When the reaction SiH2(g) + Cl* → SiH2Cl* (insertion in a surface bond) at a surface Ge atom on Ge(110) surface with Cl termination (A = 1.36 nm² per surface cell) is calculated with r²SCAN+rVV10 (remark: not checked against measurements; a structure isn't fully relaxed; includes the strain of a crowded layer), the adsorption energy before reaction (negative if bound) is -0.53 eV and the reaction energy (from the separated reactants to the product) is -3.46 eV.
We ran PBE0-D3(BJ)//ωB97X-D3(BJ) on the gas-phase dissociative ionization e⁻ + AlCl2(SMe) → AlCl2 + SMe⁺ + 2 e⁻ (remark: not checked against measurements) and found that its thermochemical threshold energy at 0 K is 12.76 eV.